Simulation summary

formula, case, theory, remark, result
4-atom Pd cluster on the bare TaC(100) surface, "most favorable adsorption geometry found, cluster unreacted with the surface", RPBE, the same calculation in r2SCAN+rVV10 missed its lab check, "average adatom–adatom binding energy per atom of the cluster, isolated-adatom reference (positive = attractive) 0.35 eV; single-atom removal energy, referenced to an isolated adatom on the surface 0.59 eV; mean adsorption energy per atom relative to free atoms (positive = exothermic) 2.99 eV; energy to split into supported clusters of 2 and 2 atoms 0.57 eV"
Nb_3 on single-layer MoSe2, "most favorable adsorption geometry found, cluster unreacted with the surface", DFT-PBEsol, the same calculation in r2SCAN+rVV10 missed its lab check; the program warned about an electronic state, "average adatom–adatom binding energy per atom of the cluster, isolated-adatom reference (positive = attractive) 2.00 eV; energy per atom relative to the bulk metal 3.02 eV; mean adsorption energy per atom relative to free atoms (positive = exothermic) 4.69 eV"
"a 5-atom Pd cluster on W(110), with half a layer of O in threefold hollows (2×1)", "lowest form found, unreacted with the surface", DFT-PBEsol, "the same calculation in r2SCAN+rVV10 missed its lab check; a larger cell may hold a lower, longer shape; rests on an intact structure that is metastable against reacting with the surface; the flat form isn't level", "average adatom–adatom binding energy per atom of the cluster, isolated-adatom reference (positive = attractive) -0.28 eV; single-atom removal energy, referenced to an isolated adatom on the surface -0.37 eV; energy per atom relative to the bulk metal 0.52 eV; mean adsorption energy per atom relative to free atoms (positive = exothermic) 3.92 eV; energy to split into supported clusters of 3 and 2 atoms -1.99 eV"
a 4-atom Mg cluster on bare wurtzite ZnO(10-10), "lowest form found, unreacted with the surface", DFT-PBEsol, the same calculation in r2SCAN+rVV10 missed its lab check; rests on an intact structure that is metastable against reacting with the surface; the flat form isn't level, "average adatom–adatom binding energy per atom of the cluster, isolated-adatom reference (positive = attractive) -0.20 eV; energy per atom relative to the bulk metal -0.06 eV; mean adsorption energy per atom relative to free atoms (positive = exothermic) 1.78 eV; energy to split into supported clusters of 2 and 2 atoms -1.32 eV"
a 2-atom Re cluster on α-cristobalite SiO2(101) with 2.4 OSiMe3 and 2.4 OH per nm², "lowest form found, unreacted with the surface", DFT-PBEsol, the same calculation in r2SCAN+rVV10 missed its lab check; an atom lies within the surface; may include a change of the surface itself; rests on an intact structure that is metastable against reacting with the surface, "average adatom–adatom binding energy per atom of the cluster, isolated-adatom reference (positive = attractive) 2.69 eV; single-atom removal energy, referenced to an isolated adatom on the surface 5.38 eV"
a 4-atom Re cluster on monolayer 1T-HfS2, "lowest form found, unreacted with the surface", DFT-PBEsol, the same calculation in r2SCAN+rVV10 missed its lab check; rests on an intact structure that is metastable against reacting with the surface; a cluster reacted with the surface in this method; the flat form isn't level, "average adatom–adatom binding energy per atom of the cluster, isolated-adatom reference (positive = attractive) 0.62 eV; energy per atom relative to the bulk metal 3.00 eV; mean adsorption energy per atom relative to free atoms (positive = exothermic) 5.78 eV; energy to split into supported clusters of 2 and 2 atoms 4.69 eV"
a 5-atom Mg cluster on bare monoclinic HfO2(-111), "lowest form found, unreacted with the surface", r2SCAN+rVV10, this method missed its lab check; rests on an intact structure that is metastable against reacting with the surface, "average adatom–adatom binding energy per atom of the cluster, isolated-adatom reference (positive = attractive) 0.29 eV; single-atom removal energy, referenced to an isolated adatom on the surface 0.41 eV"
clean m-WO3(001) surface with an adsorbed W_5 cluster, "most favorable adsorption geometry found, cluster unreacted with the surface", rev-vdW-DF2, the same calculation in r2SCAN+rVV10 missed its lab check; may include a change of the surface itself; an atom lies within the surface; includes the cost of raising sunken adatoms to the surface; rests on an intact structure that is metastable against reacting with the surface, "average adatom–adatom binding energy per atom of the cluster, isolated-adatom reference (positive = attractive) -0.17 eV; single-atom removal energy, referenced to an isolated adatom on the surface 0.22 eV"